Simulation summary

Crystal, Space group, System, Functional, Remark, Result
orthorhombic Hf2N2S, Immm, electrons in the conduction band, HSE06 with spin–orbit coupling, -, Seebeck coefficient at 300 K (doping 1e+18 per cm³) -530 μV/K; Seebeck coefficient at 300 K (doping 1e+19 per cm³) -335 μV/K; Seebeck coefficient at 300 K (doping 1e+20 per cm³) -161 μV/K; Seebeck coefficient at 300 K (doping 1e+21 per cm³) -68 μV/K
BaAu6Si, R-3m, -, DFT-r2SCAN, -, field gradient Vzz (Au) -15.7 ×10²¹ V/m²; field gradient's asymmetry (Au) 0.54
orthorhombic CaAu2Al5, Immm, 197Au Mössbauer spectrum, DFT-r2SCAN, -, quadrupole splitting (Au) -0.66 mm/s; field gradient Vzz (Au) -5.80 ×10²¹ V/m²; field gradient's asymmetry (Au) 0.69
rhombohedral BaTiO3, -, Ta incorporated on the Ti sublattice, r2SCAN with HSE06 band edges, further charges may be stable, transition level below conduction band (+1/0) 0.38 eV
cubic TiMnRuRh, F-43m, -, r2SCAN with spin–orbit coupling, -, "orbital moments (spins along [110], Ru) 0.002 μB; orbital moments (spins along [110], Rh) 0.012 μB"
TiIr/GaN(10-10) interface, -, -, DFT-r2SCAN, -, interface energy 0.65 J/m²
Co3PtAl4, P4/mmm, -, r2SCAN with spin–orbit coupling, -, magnetic anisotropy constant 0.11 MJ/m³; magnetic anisotropy energy 0.021 meV per magnetic atom
tetragonal Sc2FeIn, P4/mmm, -, DFT-r2SCAN, -, elastic constant (C44) 45.8 GPa